Cl-elimination step SiClN(C(CH₃)(NCH₃))(CH₃)(ad) → SiN(C(CH₃)(NCH₃))(CH₃)(ad) + Cl(ad) on the Ru/Si termination of CsCl-structure RuSi(110) / optB88-vdW//rev-vdW-DF2 (remark: the same calculation in rev-vdW-DF2 missed its lab check; the surface itself rearranges) / activation barrier from the adsorbed reactant 1.04 eV
the reaction CH3CH(CH3)CH3* → CH3C(CH3)CH3* + H* on N-terminated ε-TaN(10-11) / RPBE//rev-vdW-DF2 / activation barrier from the adsorbed reactant 0.92 eV / energy of the transition state relative to the gas-phase reactant 0.95 eV
hydrogen interstitial (H_i) in amorphous In-Zn oxide with In:Zn = 1:2, sample #7 (156 atoms), Fermi level at the CBM, relative to ½H₂ / HISS (remark: a learned potential made the glass; not checked against measurements; corrected for the glass's own relaxation) / formation energy at the most stable site (charge +1) -0.95 eV
reaction 3 AlH3(N(CH3)3)(g) + 2 MoOF4(g) → Mo(s) + MoO2F2(g) + 3 AlHF2(g) + 3 N(CH3)3(g) + 3 H2(g) / ωB97M-V with measured sublimation enthalpies (remark: this method missed its lab check) / reaction enthalpy at 298 K -6.19 eV
cluster of 4 Ti atoms on W(110), lowest-energy geometry found, no chemical reaction with the support / PBEsol (remark: the same calculation in r2SCAN+rVV10 missed its lab check) / binding energy per atom against isolated adatoms (positive if bound) 0.35 eV / energy to detach one atom as an isolated adatom 0.59 eV / energy per atom relative to the bulk metal -0.37 eV / binding energy per atom against free atoms (positive if bound) 6.20 eV / energy to split into adsorbed clusters of 2 and 2 atoms 0.77 eV
Mo₂N(001) slab (β phase, Mo/N termination) with Mo(NH₂)(HI)I₃ adsorbed / rev-vdW-DF2 (remark: the program warned about an electronic state; some starts fell apart, so it may be short-lived) / shortest bond from adsorbate Mo to surface Mo 2.83 Å / shortest bond from adsorbate I to surface Mo 2.76 Å / shortest bond from adsorbate N to surface Mo 2.13 Å / longest Mo-I bond length within the adsorbate 2.96 Å / I-H bond length within the adsorbate 1.65 Å / Mo-N bond length within the adsorbate 2.13 Å
PtAl₂ (No. 225), C1 (fluorite) structure, fully relaxed tensile deformation in the [100] direction / r2SCAN (remark: past the first instability in r2SCAN) / true tensile stress (at 25% tensile strain) 21.4 GPa / true tensile stress (at 27.5% tensile strain) 23.7 GPa / true tensile stress (at 30% tensile strain) 26.1 GPa / true tensile stress (at 32.5% tensile strain) 28.6 GPa / true tensile stress (at 35% tensile strain) 30.9 GPa / true tensile stress (at 37.5% tensile strain) 32.9 GPa
interstitial oxygen in amorphous indium gallium zinc oxide (In:Ga:Zn = 3:2:1), site whose relaxed q = 0 state is a peroxy group, bonds in Å: first O to Ga 1.86 and In 2.18, second O to Ga 2.16 and In 2.17 / HSE06 (remark: a learned potential made the glass; not checked against measurements, and a related check on crystals missed; a single hole may be bound too weakly; one site in one model; includes a lasting rearrangement of the glass) / transition level below conduction band (0/-1) 0.17 eV / transition level below conduction band (-1/-2) 0.96 eV / transition level above valence band (0/-1) 2.21 eV / transition level above valence band (-1/-2) 1.43 eV
HBr/monolayer WS₂, freestanding, undissociated, 0.72 molecules/nm² / HSE06-D3//r2SCAN+rVV10 (remark: not checked against measurements) / adsorption energy (negative if bound) -0.28 eV
4H-SiC, interstitial C, 4H polytype, charge 0, spin 1, about Cs symmetry, nucleus: C with 1 C at 1.36 Å and 2 Si at 1.78 Å, part of the defect and with the most spin / PBEsol on HSE06 geometries / isotropic ¹³C hyperfine coupling a 11.6 MHz / axial ¹³C hyperfine coupling b (A∥ = a + 2b) 22.4 MHz / net spin on the atom (in its Voronoi cell) 0.598 electrons
amorphous Si3N4 with 4.3 NH2 and 4.3 NH per nm², reaction N-H* + WF6 → N-WF5* + HF at a full inhibitor layer of acetylacetone (enol) (bound by Hacac + NH2* → C5H7O2* + NH3; 3.4 per nm²), less one molecule per cell,, 1.16 nm² cell, gas at 10 Pa / transition-state theory on HSE06-D3(BJ)//r2SCAN+rVV10 (remark: not checked against measurements; from a constrained structure, not a true saddle; its edge-sharing tetrahedra may be unusually reactive; one patch of a glass that a learned potential made; the slab has a lower form; with estimated vibrations) / Arrhenius activation energy of the reaction from the adsorbed state (400 °C) 1.35 eV / log10 of the rate constant of the reaction from the adsorbed state in s⁻¹ (400 °C) 2.6 / log10 of the reverse rate constant in s⁻¹ (400 °C) 12.9 / log10 of the reaction probability per collision (400 °C) -10.9
an isolated pair of neutral Si and Rb atoms, lowest electronic state found, spin-unrestricted / scalar-relativistic r2SCAN / expectation value of S² (0.2 Å apart) 0.75 / expectation value of S² (0.25 Å apart) 3.76 / expectation value of S² (0.3 Å apart) 3.76 / expectation value of S² (0.35 Å apart) 3.76 / expectation value of S² (0.4 Å apart) 3.76 / expectation value of S² (0.45 Å apart) 3.76